| crystal | space group | functional | enthalpy of formation [eV per atom] |
|---|---|---|---|
| CuAlSn2P4 | No. 82 | r2SCAN+rVV10 | -0.27 |
| SbAsP | No. 164 | r2SCAN | 0.09 |
| LaCuAl4Ge2 | No. 166 | r2SCAN | -0.44 |
| MgZn3Ti2O8 | No. 12 | r2SCAN | -2.57 |